Simulation summary

At the DFT (PBEsol) level, cassiterite (SnO2) ([001] axis strained uniaxially by +1.5%) (remark: without LO-TO splitting) shows a top optical phonon of 730 cm-1. Experimentally, unstrained SnO2 (rutile, P42/mnm) has a highest zone-centre phonon of 782 cm⁻¹ (single crystal, B2g, Raman active).

At the PBE+D3(BJ) level, HgZnSe2 (#186) shows an energy of formation of -0.39 eV/atom.